Computed values

- MgPd5P [P4/mmm], DFT-r2SCAN optimised crystal structure: r²SCAN mean Fermi velocity 6.58 ×10⁵ m/s
- Li7Ge2 [Cmmm], r²SCAN meta-GGA geometry, axes labelled b, a, c from longest to shortest: LAK mean Fermi velocity 6.30 ×10⁵ m/s
- Au3Cd5 [I4/mcm], DFT-r2SCAN optimised crystal structure: HSE06 mean Fermi velocity 14.3 ×10⁵ m/s
- Ta2Te3 [C2/m], structure optimized with r2SCAN, axes chosen so that a > c > b: r²SCAN (remark: without dispersion, so weakly bound layers or chains may lie too far apart) mean Fermi velocity 2.98 ×10⁵ m/s
- Ni3Bi2S2 [C2/m], r2SCAN structure, axes c < b < a: HSE06 mean Fermi velocity 8.22 ×10⁵ m/s
- rock-salt SnSb [Fm-3m], r2SCAN structure: r²SCAN (remark: without dispersion, so weakly bound layers or chains may lie too far apart) mean Fermi velocity 15.2 ×10⁵ m/s
- anti-CdI2-type Ti2O [P-3m1], r2SCAN structure: HSE06 mean Fermi velocity 6.08 ×10⁵ m/s
- antiperovskite Y3SnC, DFT-r2SCAN optimised crystal structure: HSE06 mean Fermi velocity 5.05 ×10⁵ m/s
- LaIr3B2 [P6/mmm], DFT-r2SCAN optimised crystal structure: r²SCAN mean Fermi velocity 5.56 ×10⁵ m/s
- antiperovskite Ti3InC, DFT-r2SCAN optimised crystal structure: LAK mean Fermi velocity 2.93 ×10⁵ m/s
- MoSn2 [P6_222], DFT-r2SCAN optimised crystal structure: HSE06 mean Fermi velocity 4.68 ×10⁵ m/s
- Hf2CuGe4 [Cmcm], r²SCAN meta-GGA geometry, axes labelled b, a, c from longest to shortest: r²SCAN mean Fermi velocity 6.33 ×10⁵ m/s
- CaRhSn2 [Cmcm], r2SCAN structure, axes a < c < b: PBEsol mean Fermi velocity 6.33 ×10⁵ m/s
- ScPtGe [Pnma], structure optimized with r2SCAN, axes chosen so that c > a > b: r²SCAN + spin-orbit coupling mean Fermi velocity 5.18 ×10⁵ m/s
- Pd5GaAs [P4/mmm], r2SCAN structure: r²SCAN mean Fermi velocity 7.23 ×10⁵ m/s
- Zr5AlSn3 [P6_3/mcm], DFT-r2SCAN optimised crystal structure: PBEsol mean Fermi velocity 3.23 ×10⁵ m/s
- LuNi2Ge2 [I4/mmm], r2SCAN structure: LAK mean Fermi velocity 5.49 ×10⁵ m/s
- RuAl2 [I4/mmm], DFT-r2SCAN optimised crystal structure: PBEsol (remark: its Fermi surface is small, so slight doping could change this greatly; it has a gap, or nearly one, in some functional, so may be no metal) mean Fermi velocity 3.25 ×10⁵ m/s
- CaAuIn [Pnma], structure optimized with r2SCAN, axes chosen so that c > a > b: HSE06 mean Fermi velocity 7.53 ×10⁵ m/s
- ScNi4As2 [P4_2/mnm], DFT-r2SCAN optimised crystal structure: PBEsol mean Fermi velocity 2.87 ×10⁵ m/s
- HfVP [Pnma], structure optimized with r2SCAN, axes chosen so that c > a > b: r²SCAN mean Fermi velocity 3.56 ×10⁵ m/s
- C49 HfGe2, r²SCAN meta-GGA geometry, axes labelled b, a, c from longest to shortest: r²SCAN mean Fermi velocity 6.81 ×10⁵ m/s
- NaTl [Cmcm], r2SCAN structure, axes c < b < a: r²SCAN + spin-orbit coupling mean Fermi velocity 6.08 ×10⁵ m/s
- CaNi2Zn3 [P6/mmm], DFT-r2SCAN optimised crystal structure: PBEsol mean Fermi velocity 5.15 ×10⁵ m/s